With DD-RSH-CAM with spin-orbit coupling, we obtain for AuScO2 (space group P63/mmc) a calculated excess of the least direct gap over the band gap by DD-RSH-CAM of 0.00 eV. Calculations on BaZnB$_{2}$O$_{5}$ (space group C2) with DD-RSH-CAM with spin-orbit coupling yield a calculated excess of the least direct gap over the band gap by DD-RSH-CAM of 0.45 eV. Calculations on Na$_{3}$Sr$_{2}$TaO$_{6}$ (space group C2/m) with DD-RSH-CAM with spin-orbit coupling yield a calculated excess of the least direct gap over the band gap by DD-RSH-CAM of 0.00 eV. With DD-RSH-CAM with spin-orbit coupling, we obtain for 2H β-gallium(II) selenide a calculated excess of the least direct gap over the band gap by DD-RSH-CAM of 0.25 eV. With DD-RSH-CAM with spin-orbit coupling, we obtain for KZr$_{2}$(AsO$_{4}$)$_{3}$ (space group R$\bar{3}$c) a calculated excess of the least direct gap over the band gap by DD-RSH-CAM of 0.00 eV. Calculations on Y$_{3}$In$_{5}$S$_{12}$ (space group P2$_{1}$/m) with DD-RSH-CAM with spin-orbit coupling yield a calculated excess of the least direct gap over the band gap by DD-RSH-CAM of 0.09 eV. Calculations on ordered Mg$_{0.4}$Cd$_{0.6}$Se (space group I$\bar{4}$m2) with DD-RSH-CAM with spin-orbit coupling yield a calculated excess of the least direct gap over the band gap by DD-RSH-CAM of 0.00 eV. Calculations on ordered Ga$_{0.5}$Al$_{0.5}$As$_{0.5}$P$_{0.5}$ (space group R3m) with DD-RSH-CAM with spin-orbit coupling yield a calculated excess of the least direct gap over the band gap by DD-RSH-CAM of 0.03 eV. With DD-RSH-CAM with spin-orbit coupling, we obtain for Sc$_{2}$Se$_{3}$ (scandium(III) selenide) (space group Fddd) a calculated excess of the least direct gap over the band gap by DD-RSH-CAM of 0.01 eV. With DD-RSH-CAM with spin-orbit coupling, we obtain for As$_{2}$Se$_{3}$ (arsenic(III) selenide) (space group C2/m) a calculated excess of the least direct gap over the band gap by DD-RSH-CAM of 0.05 eV. With DD-RSH-CAM with spin-orbit coupling, we obtain for RbHf$_{2}$Sb$_{3}$O$_{12}$ (space group R$\bar{3}$c) a calculated excess of the least direct gap over the band gap by DD-RSH-CAM of 0.00 eV. With DD-RSH-CAM with spin-orbit coupling, we obtain for RbZr$_{2}$(AsO$_{4}$)$_{3}$ (space group R$\bar{3}$c) a calculated excess of the least direct gap over the band gap by DD-RSH-CAM of 0.00 eV. With DD-RSH-CAM with spin-orbit coupling, we obtain for Rb2HfW3O12 (space group R-3m) a calculated excess of the least direct gap over the band gap by DD-RSH-CAM of 0.10 eV. With DD-RSH-CAM with spin-orbit coupling, we obtain for Ga$_{2}$Se$_{5}$ (space group C2/m) a calculated excess of the least direct gap over the band gap by DD-RSH-CAM of 0.37 eV. With DD-RSH-CAM, we obtain for β-silicon nitride (space group P6$_{3}$/m) a calculated excess of the least direct gap over the band gap by DD-RSH-CAM of 0.24 eV. With DD-RSH-CAM with spin-orbit coupling, we obtain for ZrGe$_{2}$O$_{6}$ (space group P$\bar{3}$1m) a calculated excess of the least direct gap over the band gap by DD-RSH-CAM of 0.18 eV. Calculations on ordered AgIn$_{0.5}$Ga$_{0.5}$TeSe (space group C2) with DD-RSH-CAM with spin-orbit coupling yield a calculated excess of the least direct gap over the band gap by DD-RSH-CAM of 0.00 eV. Calculations on marcasite-type ruthenium diphosphide (space group Pnnm) with DD-RSH-CAM with spin-orbit coupling yield a calculated excess of the least direct gap over the band gap by DD-RSH-CAM of 0.77 eV. With DD-RSH-CAM, we obtain for Mg$_{3}$V$_{2}$O$_{8}$ (magnesium orthovanadate) (space group Cmce) a calculated excess of the least direct gap over the band gap by DD-RSH-CAM of 0.02 eV. With DD-RSH-CAM, we obtain for K2SO3 (space group P-3m1) a calculated excess of the least direct gap over the band gap by DD-RSH-CAM of 0.13 eV. Calculations on ZnTe (zinc telluride) (space group P6$_{4}$22) with DD-RSH-CAM with spin-orbit coupling yield a calculated excess of the least direct gap over the band gap by DD-RSH-CAM of 0.02 eV. Calculations on orthorhombic molybdic oxide with DD-RSH-CAM with spin-orbit coupling yield a calculated excess of the least direct gap over the band gap by DD-RSH-CAM of 1.05 eV. With DD-RSH-CAM, we obtain for calcite-type aluminum orthoborate a calculated excess of the least direct gap over the band gap by DD-RSH-CAM of 0.08 eV. Calculations on Sr2Ga2O5 (space group Pbca) with DD-RSH-CAM with spin-orbit coupling yield a calculated excess of the least direct gap over the band gap by DD-RSH-CAM of 0.00 eV. With DD-RSH-CAM with spin-orbit coupling, we obtain for ordered Mg$_{0.75}$Zn$_{0.25}$S (space group Pmn2$_{1}$) a calculated excess of the least direct gap over the band gap by DD-RSH-CAM of 0.00 eV. Calculations on HgGa$_{2}$Se$_{3}$ (space group P2$_{1}$/m) with DD-RSH-CAM with spin-orbit coupling yield a calculated excess of the least direct gap over the band gap by DD-RSH-CAM of 0.12 eV. Calculations on Sr$_{3}$TeO$_{6}$ (strontium orthotellurate) (space group P2$_{1}$/c) with DD-RSH-CAM with spin-orbit coupling yield a calculated excess of the least direct gap over the band gap by DD-RSH-CAM of 0.20 eV. Calculations on Sr2ScSbO6 (space group P21/c) with DD-RSH-CAM with spin-orbit coupling yield a calculated excess of the least direct gap over the band gap by DD-RSH-CAM of 0.00 eV. With DD-RSH-CAM, we obtain for Pb$_{2}$TmSbO$_{6}$ (space group C2/c) (remark: 4f levels left out) a calculated excess of the least direct gap over the band gap by DD-RSH-CAM of 0.00 eV. Calculations on ZnCN$_{2}$ (zinc cyanamide) (space group I$\bar{4}$2d) with DD-RSH-CAM with spin-orbit coupling yield a calculated excess of the least direct gap over the band gap by DD-RSH-CAM of 0.42 eV. With DD-RSH-CAM with spin-orbit coupling, we obtain for InAsS4 (space group I-4) a calculated excess of the least direct gap over the band gap by DD-RSH-CAM of 0.39 eV. Calculations on ordered AgGaTe$_{0.5}$Se$_{1.5}$ (space group C2) with DD-RSH-CAM with spin-orbit coupling yield a calculated excess of the least direct gap over the band gap by DD-RSH-CAM of 0.00 eV.